Calculated properties

When the reaction O-Hf(NEtMe)3* + iPrOH → O-Hf(NEtMe)2(OiPr)* + HNEtMe (co-reactant's ligand exchange; following O-H* + Hf(NEtMe)4 → O-Hf(NEtMe)3* + HNEtMe; the grafted Hf is bonded to one O and one OH of the surface) on low-cristobalite SiO2(101) with 4.9 single silanol groups per square nanometre (lateral cell area of 1.63 nm²) is calculated with r2SCAN+rVV10, the ZPE(adsorbed state before reaction) − ZPE(separated reactants) is 0.04 eV and the zero-point energy correction to the reaction energy from the separated reactants to the separated products is 0.01 eV.
We ran r2SCAN+rVV10 on the etch step F2(g) → F (on a further Si and a further Si) + F (on a further Si), with the surface's Si-Si parted (the first reaction of F2 near the Si-O back bond of (*O)2(*SiF)SiF; O inserted in two of its back bonds) on F-terminated Si(100)-(2×1) (one F per dimer atom) (1.18 nm² slab model) and found that its ΔE_ZPE of adsorption into the pre-reaction state is 0.02 eV and its ΔZPE_rxn (separated reactants → product) is 0.06 eV.
We ran r2SCAN+rVV10 on the etch step (*Si)3CH + HCl(g) → (*Si)2CH2 + *SiCl (HCl breaking the C-Si back bond) on H-terminated 4H-SiC(000-1) (one H per surface C atom) (0.98 nm² slab model) (remark: on the hexagonally stacked one of this polytype's two terraces) and found that its ΔE_ZPE of adsorption into the pre-reaction state is 0.01 eV.
We ran r2SCAN+rVV10 on the etch step *Hf + *OH + HBr(g) → *Hf-Br + H2O(g) (HBr turning OH into H2O) on amorphous HfO2 with 6.7 OH per nm² (1.19 nm² cell) (remark: one patch of a glass that a learned potential made) and found that its ZPE correction to E_ads before reaction is 0.03 eV and its zero-point energy correction to the reaction energy, from separated reactants to separated products is 0.05 eV.